Formula & Symmetry & System & Theory & Remark & Result \\
\hline
Ba$_{2}$NF & R$\bar{3}$m & - & r2SCAN & - & calculated direct gap E$_{g}$,dir 1.197 eV \\
Hf$_{3}$TiC$_{2}$N$_{2}$ & Cmmm & - & PET-OMat-S (machine-learned potential) & - & compression modulus 243 GPa \\
Zr$_{4}$PdAg$_{3}$ & P4/mmm & - & PBEsol & - & ΔE$_{f}$ -0.20 eV per atom \\
NiPdIn4 & P4/mmm & - & SCAN+rVV10 & - & calculated bandgap 0.00 eV \\
Ca4AsSeSCl & I-4m2 & -1% uniaxial strain along [100] & LDA & - & volume 23.5 Å³/atom \\
ordered CdSe$_{0.2}$Te$_{0.8}$ & I$\bar{4}$ & - & PBEsol & - & elastic Debye temperature θ$_{D}$ 164.2 K \\
RbCs$_{2}$P & Fm$\bar{3}$m & - & MACE-MPA-0+D3(BJ) (machine-learned potential) & - & ΔE$_{f}$ -0.12 eV per atom \\
KIBr$_{2}$ & P6$_{3}$/mmc & - & HSE06 & - & volume 50.1 Å³/atom \\
MnRh2Al3 & P4/mmm & - & PBEsol & - & DOS within ~0.2 eV of E$_{F}$ 0.478 states/eV per atom; spin polarization ratio near the Fermi energy -63.20 %; G$_{VRH}$ 101.8 GPa; E$_{Hill}$ 258.1 GPa; second-order elastic constant C$_{11}$ 316.9 GPa; second-order elastic constant C$_{12}$ 141.0 GPa \\
TaSi$_{2}$C$_{3}$ & P6$_{3}$mc & - & r²SCAN+SOC & - & DOS within ~0.4 eV of E$_{F}$ 0.257 states/eV per atom \\
MnOsSi4 & P4/mmm & - & r2SCAN & without LO-TO splitting & maximum zone-center phonon frequency (no LO-TO splitting) 568 cm-1 \\
Au$_{2}$AgGa$_{2}$ & P$\bar{3}$m1 & - & PET-OMat-S (machine-learned potential) & - & second-order elastic constant C$_{44}$ 14.15 GPa; Voigt-Reuss-Hill Poisson ratio ν$_{VRH}$ 0.443; aggregate compressional wave velocity V$_{P}$ 2.858 km/s; transverse sound velocity v$_{t}$ of the polycrystalline aggregate 0.915 km/s; elastic Debye temperature θ$_{D}$ 115.4 K \\
Mg3Sc3Au2 & P-62m & - & PET-OMat-S (machine-learned potential) & - & ΔE$_{f}$ -0.46 eV per atom \\
Fe$_{6}$Co$_{4}$MnNi & C2/m & - & PBEsol & - & compression modulus 206 GPa \\
KCdClBr2 & P21/m & on the lattice of RbCdClBr2 & PBEsol & - & static dielectric constant 9.3 \\
Fr$_{2}$NaH$_{3}$ & I4/mmm & - & r2SCAN & - & average electron effective mass 0.71 mₑ \\
Ta$_{2}$WN$_{3}$ & Amm2 & - & r2SCAN & - & ΔE$_{f}$ -0.94 eV per atom \\
Li$_{2}$PbGeSe$_{4}$ & I$\bar{4}$2m & - & PBEsol & - & volume 23.1 Å³/atom \\
ordered YTe$_{0.5}$S$_{0.5}$ & R3m & - & PBEsol & - & ΔE$_{f}$ -1.82 eV per atom \\
Na$_{2}$ZnSnTe$_{4}$ & I$\bar{4}$ & - & HISS+SOC & - & average electron effective mass 0.27 mₑ \\
Li$_{7}$O$_{2}$I$_{3}$ & I4/mmm & - & PBEsol & - & second-order elastic constant C$_{13}$ 17.24 GPa; second-order elastic constant C$_{33}$ 29.61 GPa; second-order elastic constant C$_{44}$ 19.99 GPa; Voigt-Reuss-Hill Poisson ratio ν$_{VRH}$ 0.211; aggregate compressional wave velocity V$_{P}$ 3.744 km/s; transverse sound velocity v$_{t}$ of the polycrystalline aggregate 2.267 km/s \\
WCo2 & Fd-3m & on the lattice of TaCo2 & HSE06 & - & DOS within ~0.2 eV of E$_{F}$ 0.344 states/eV per atom; spin polarization ratio near the Fermi energy 4.39 %; largest single-site spin moment (m$_{max}$) 2.179 Bohr magnetons \\
RuIrNi$_{2}$Al$_{4}$ & Pmm2 & - & HSE06 & - & DOS within ~0.2 eV of E$_{F}$ 0.299 states/eV per atom \\
Ga$_{3}$AlPAs$_{3}$ & Pmm2 & +3% (001) biaxial strain, out-of-plane dimension fixed & r2SCAN & doubtful & static dielectric constant 13.3 \\
CaZnSi$_{3}$ & I4mm & - & HSE06 & - & ΔE$_{f}$ -0.08 eV per atom \\
Pd$_{3}$CuZn$_{2}$ & P4/mmm & - & r²SCAN-L & - & DOS within ~0.2 eV of E$_{F}$ 0.287 states/eV per atom \\
NaLi$_{2}$BiI$_{6}$ & R3 & biaxially strained by +1.5% in the (0001) plane & HSE06 & - & calculated bandgap 3.44 eV \\
Sr2MgBN3 & P4/mmm & - & PBEsol & - & average electron effective mass 0.19 mₑ \\
Ba$_{4}$PbO$_{5}$ & I4 & - & HSE06 & - & calculated direct gap E$_{g}$,dir 3.745 eV \\
AgCu6Si & P-6m2 & - & PET-MAD-S 1.6 (machine-learned potential) & - & compression modulus 134 GPa \\
Sc3RhIn3Si2 & P-62m & - & AM05 & - & volume 18.9 Å³/atom \\
stannite Cu$_{2}$ZnGeTe$_{4}$ & - & uniaxially strained by -1.5% along [110] & MACE-MPA-0 (machine-learned potential) & - & minimum optical phonon frequency ω$_{min}$ at the Γ point (imaginary modes negative) 50.02 cm-1 \\